First-principles data

Crystal; System; Theory; Remark; Result
amorphous SiO2 with 4.1 OH per nm²; "Si atom (in Cl4Si2; bonded to 3 Cl and Si) of the adsorbed product of the step O-H* + O-Si(SiCl3)Cl2* → (O)2Si(SiCl3)Cl* + HCl (earlier: Si2Cl6 binds at O-H and loses Cl as HCl; SiCl3 = trichlorosilyl), coverage 0.69 per nm²"; PBEsol ΔSCF on r2SCAN+rVV10 geometries; "its lab check passed, but had no case like this; one small patch, and a learned potential made the glass; the surface is metastable, as it has a lower form; the product may have lower forms"; "Si 2p3/2 core-electron binding energy (CEBE) from the adsorbate-free substrate's vacuum level on a scale anchored to one measured line 108.26 eV; ΔEB(Si 2p3/2) relative to the substrate line -0.32 eV"
bare CoSi2(111), ending in a Si-Co-Si trilayer; "surface Si atom (bonded to 4 Co and 2 Si, and to C of the adsorbate; 1.0 Å below the adsorbate-free surface's top heavy atom) beside reacted CF (split into C (on Si) and F (on Si)), coverage 0.91 per nm²"; PBEsol ΔSCF on r2SCAN+rVV10 geometries; "its lab check passed, but had no case like this; other products may be lower"; "silicon 2p3/2 electron binding energy below the Fermi level after calibration against a single experimental peak 99.85 eV; ΔEB(Si 2p3/2) relative to the substrate line 0.27 eV"
Si(100)-(2×1):H,NH2 with one of each on every dimer and all NH2 along the same edge of the row; "Si atom (in ClH2Si; bonded to 2 H and Cl, and to N of the surface) of reacted SiH2Cl2 (split into ClH4NSi (with NH2 from the slab, with no bond to the surface) and Cl (on Si)), 0.85 nm⁻² coverage"; HSE06 ΔSCF on r2SCAN+rVV10 geometries; "its lab check passed, but had no case like this; other products may be lower"; "Si 2p3/2 core-electron binding energy (CEBE) from the adsorbate-free substrate's vacuum level on a scale anchored to one measured line 106.22 eV; ΔEB(Si 2p3/2) relative to the substrate line 2.87 eV"
bare NiSi(010), in the setting Pnma, whose b is the shortest axis; "surface Si atom (bonded to 4 Ni and Si, and to O of the adsorbate; 0.1 Å above the adsorbate-free surface's top heavy atom; one of 2 alike) beside intact adsorbed O3, coverage 0.89 per nm²"; RPBE ΔSCF on r2SCAN+rVV10 geometries; "its lab check passed, but had no case like this; the thin slab distorts; the surface is metastable, as it has a lower form; at best metastable, as a reacted form is lower"; "silicon 2p3/2 electron binding energy below the Fermi level after calibration against a single experimental peak 99.75 eV; ΔEB(Si 2p3/2) relative to the substrate line 0.07 eV"
bare Mo(110); Si atom (bonded to 4 Mo of the surface) of reacted SiCl2 (split into Si (on Mo) and 2 × Cl (on Mo)), coverage 0.89 per nm²; PBEsol ΔSCF on r2SCAN+rVV10 geometries; "its lab check passed, but had no case like this; other products may be lower"; silicon 2p3/2 electron binding energy below the Fermi level after calibration against a single experimental peak 98.41 eV
bare monoclinic ZrO2(-111); "Si atom (in SiH3; bonded to 3 H, and to O of the surface) of reacted trisilylamine (split into SiH3 (on O) and H6NSi2 (on Zr)), coverage 0.75 per nm²"; HSE06 ΔSCF on r2SCAN+rVV10 geometries; "its lab check passed, but had no case like this; other products may be lower"; Si 2p3/2 core-electron binding energy (CEBE) from the adsorbate-free substrate's vacuum level on a scale anchored to one measured line 106.50 eV
pristine iridium (111) substrate; "Si atom (in C2H6Si; bonded to 2 C, and to 2 Ir of the surface) of the adsorbed product of the step SiMe3* → SiMe2* + Me* (earlier: SiMe3(NMe2) dissociates at its bond to NMe2), 0.98 nm⁻² coverage"; RPBE ΔSCF on r2SCAN+rVV10 geometries; "its lab check passed, but had no case like this; the product may have lower forms"; silicon 2p3/2 electron binding energy below the Fermi level after calibration against a single experimental peak 99.22 eV
(0001) face of beta-Si3N4 bearing 6.0 NH2 and 6.0 NH species per square nanometre; "surface Si atom (bonded to 3 N, and to O of the adsorbate; 1.4 Å below the adsorbate-free surface's top heavy atom) beside reacted atomic O (turned into H2NO (with NH2 from the slab, on Si)), 0.67 nm⁻² coverage"; PBEsol ΔSCF on r2SCAN+rVV10 geometries; "its lab check passed, but had no case like this; other products may be lower"; "Si 2p3/2 core-electron binding energy (CEBE) from the adsorbate-free substrate's vacuum level on a scale anchored to one measured line 104.92 eV; ΔEB(Si 2p3/2) relative to the substrate line 0.37 eV"